Calculated properties

TM run on SrAuAs (P-6m2) finished: density of states within about 0.2 eV of the Fermi level = 0.246 states/eV per atom, mean Fermi velocity = 3.918 10⁵ m/s
PBEsol+SOC run on RuAgF6 (R-3), +2.4% uniaxial strain along [0001] finished: largest spin moment on one atom = 2.014 μB, largest orbital moment on one atom, in size = 0.036 μB
PBEsol run on NiAs-type chromium monotelluride finished: net moment = 1.70 μB per atom [experimental value: saturation moment per atom = 1.2 μB (extrapolated to 0 K)]
rev-vdW-DF2 run on delta-gallium(II) selenide, -1.2% uniaxial strain along [1-100] finished: energy relative to the unstrained cell = 1.013 meV/atom, uniaxial stress, positive in tension = -1.012 GPa
r2SCAN run on RbKS (Pnma) finished: transverse speed of sound in a polycrystal = 1.942 km/s, elastic Debye temperature = 202.0 K
optB88-vdW run on HgGaSe2 (I4/mcm), at 2 GPa finished: density of states within about 0.2 eV of the Fermi level = 0.396 states/eV per atom
WC run on strontium titanium oxide (SrTiO3) (I4/m), +2% biaxial strain in the (001) plane finished: calculated band gap = 3.07 eV [experimental value: unstrained SrTiO3 (perovskite, Pm-3m): band gap = 3.25 eV (indirect)]
HSE06 run on Hf3CoNi2Si3 (P3m1) (remark: doubtful: it includes the strain energy of another functional's geometry) finished: energy of formation = -0.43 eV per atom